We ran r2SCAN-D4//ωB97X-D3(BJ) on gaseous Co(CO)(NO)(NMe3) (name: carbonyl(nitrosyl)(trimethylamine)cobalt) (remark: not checked against measurements) and found that its vertical ionization energy is 6.76 eV, its adiabatic ionization potential is 6.79 eV, its adiabatic electron affinity is 0.43 eV and its vertical photodetachment energy of the anion is 0.98 eV. When gaseous Fe(CO)4(NMe3) (name: tetracarbonyl(trimethylamine)iron) is calculated with r2SCAN-D4//ωB97X-D3(BJ) (remark: not checked against measurements; the double hybrid and the other functionals disagree), the vertical ionization energy is 7.57 eV, the adiabatic ionization potential is 6.99 eV and the EA_ad (anion is a loosely bound fragment complex) is 1.49 eV. When gaseous Nb(SiMe3)Cl4 (name: tetrachloro(trimethylsilyl)niobium) is calculated with ωB97M-V//ωB97X-D3(BJ) (remark: not checked against measurements), the vertical ionization energy is 8.85 eV, the adiabatic IP (cation undergoes rearrangement) is 6.61 eV, the E(neutral) − E(anion) with both at the neutral equilibrium geometry is 2.24 eV, the adiabatic electron affinity is 2.77 eV and the vertical photodetachment energy of the anion is 3.15 eV. When gaseous V(NHMe)4 (name: tetrakis(methylamido)vanadium) is calculated with PBE0-D3(BJ)//ωB97X-D3(BJ) (remark: not checked against measurements), the vertical ionization energy is 6.95 eV, the adiabatic ionization potential is 6.22 eV, the adiabatic electron affinity is 0.35 eV and the vertical photodetachment energy of the anion is 0.97 eV. We ran B2GP-PLYP-D3(BJ)//ωB97X-D3(BJ) on gaseous ZrCl3(hmds) (name: (bis(trimethylsilyl)amido)trichlorozirconium) (remark: not checked against measurements) and found that its vertical ionization energy is 9.47 eV, its adiabatic ionization potential is 8.85 eV, its E(neutral) − E(anion) with both at the neutral equilibrium geometry is 0.45 eV, its adiabatic electron affinity is 1.20 eV and its vertical photodetachment energy of the anion is 1.82 eV. When gaseous Y(allyl)3 (name: tris(allyl)yttrium) is calculated with B2GP-PLYP-D3(BJ)//ωB97X-D3(BJ) (remark: not checked against measurements), the vertical ionization energy is 7.29 eV, the adiabatic ionization potential is 7.09 eV, the adiabatic electron affinity is 0.32 eV and the vertical photodetachment energy of the anion is 0.44 eV. When gaseous MnBr(CO)3 (name: bromotricarbonylmanganese) is calculated with CCSD(T)//ωB97X-D3(BJ) (remark: not checked against measurements), the vertical ionization energy is 9.34 eV. When gaseous Sn(NHMe)(NEtMe) (name: (ethylmethylamido)(methylamido)tin) is calculated with CCSD(T)//ωB97X-D3(BJ) (remark: not checked against measurements), the vertical ionization energy is 7.69 eV, the adiabatic ionization potential is 7.26 eV, the adiabatic electron affinity is 0.28 eV and the vertical photodetachment energy of the anion is 0.67 eV. When gaseous AlMe3(py) (name: trimethyl(pyridine)aluminium) is calculated with CCSD(T)//ωB97X-D3(BJ) (remark: not checked against measurements), the vertical ionization energy is 8.73 eV, the adiabatic ionization potential is 7.63 eV, the E(neutral) − E(anion) with both at the neutral equilibrium geometry is 0.29 eV, the adiabatic electron affinity is 0.79 eV and the vertical photodetachment energy of the anion is 0.99 eV. We ran B2GP-PLYP-D3(BJ)//ωB97X-D3(BJ) on gaseous LaH(NMe2)2 (name: bis(dimethylamido)hydridolanthanum) (remark: not checked against measurements) and found that its vertical ionization energy is 7.58 eV, its adiabatic ionization potential is 6.87 eV, its E(neutral) − E(anion) with both at the neutral equilibrium geometry is 0.28 eV, its adiabatic electron affinity is 0.39 eV and its vertical photodetachment energy of the anion is 0.51 eV. We ran B2GP-PLYP-D3(BJ)//ωB97X-D3(BJ) on gaseous P(NH2)(NHtBu)2 (name: aminobis(tert-butylamino)phosphine) (remark: not checked against measurements) and found that its vertical ionization energy is 7.81 eV and its adiabatic ionization potential is 6.71 eV. When gaseous ScPhCl2 (name: dichloro(phenyl)scandium) is calculated with B2GP-PLYP-D3(BJ)//ωB97X-D3(BJ) (remark: not checked against measurements), the vertical ionization energy is 9.64 eV, the adiabatic IP (cation undergoes rearrangement) is 8.03 eV, the E(neutral) − E(anion) with both at the neutral equilibrium geometry is 0.89 eV, the adiabatic electron affinity (AEA) for forming the rearranged anion is 1.42 eV and the vertical photodetachment energy of the anion in its rearranged form is 1.68 eV.